First-principles data

## one Ni atom on free-standing nanoporous graphene with a H-terminated one-ring pore (6 C atoms removed, 6 rim atoms each bonded to one H)
RPBE on r2SCAN+rVV10 geometries results
remark: the same calculation in r2SCAN+rVV10 missed its lab check
E_bind at the most favourable binding site, free-atom reference, positive when bound: 1.15 eV
transition-state energy for penetration relative to the free atom: -0.21 eV
lowest-energy-site energy with respect to an adatom on the pristine monolayer: -0.39 eV
energy change from an adatom on the pristine sheet to the transition state for crossing the sheet: 0.54 eV

## Ir [Fm-3m], Al-O pair (Al on Ir's site and O off-centre on a vacant Ir site), 108-site supercell, 4.85 Å apart, on lattice sites 4.72 Å apart, sharing no host neighbours, O beside 3 Ir
DFT (r2SCAN) results
remark: this method missed its lab check on indium's pairs in Cu and Ag; may include binding to the vacancy beside O
E_bind (> 0 attractive, < 0 repulsive): -0.028 eV

## one Cr atom on free-standing nanoporous graphene with a F-terminated one-ring pore (6 C atoms removed, 6 rim atoms each bonded to one F)
r2SCAN+rVV10 results
remark: this method missed its lab check; a lower state that displaces an atom of the sheet isn't counted
E_bind at the most favourable binding site, free-atom reference, positive when bound: 0.49 eV
most favourable site energy per Cr atom relative to bulk Cr: 3.25 eV
lowest-energy-site energy with respect to an adatom on the pristine monolayer: -0.08 eV

## one Mo atom adsorbed on free-standing monolayer graphene with a pentagon-heptagon grain boundary of tilt angle 21.8°
r2SCAN+rVV10 results
remark: this method missed its lab check
E_bind at the most favourable binding site, free-atom reference, positive when bound: 0.64 eV
transition-state energy for penetration relative to the free atom: 4.05 eV
most favourable site energy per Mo atom relative to bulk Mo: 5.36 eV
ETS for penetration vs. bulk Mo: 10.04 eV
lowest-energy-site energy with respect to an adatom on the pristine monolayer: -0.34 eV
energy change from an adatom on the pristine sheet to the transition state for crossing the sheet: 4.35 eV